First-principles data

ωB97M-V/SMD//B3LYP-D4 gives the aqueous cleavage of the Hf-N bond of Hf(OH)3-NH2 (a cluster model of the oxidised surface of a nitride of Hf) by OH⁻ (3 further explicit waters, etchant at 1 mol/L, hydrolysis) (remark: this method missed its lab check; includes the metal's uptake of water; the metal may hold too few waters) a Gibbs energy change ΔG for forming the prereaction complex from the separated reactants at 25 °C of -159.9 kJ/mol, a ΔG‡ (Hf–N cleavage, 25 °C, vs. separated reactants) of -112.9 kJ/mol and a relative Gibbs energy of the post-reaction complex (25 °C, separated reactants as zero) of -145.4 kJ/mol.
r2SCAN+rVV10//rev-vdW-DF2 gives the bond scission O3(a) → O2(a) + O(a) on Ru(0001) with an ethylbenzene adlayer of 1.3 molecules/nm² (1.59 nm² cell, PhEt: ethylbenzene) (remark: the same calculation in rev-vdW-DF2 missed its lab check on clean surfaces' barriers; no saddle, as the path falls straight to the products; a reactant or product has no intact minimum) a barrier along the proposed path, relative to the gas-phase reactant of -3.97 eV.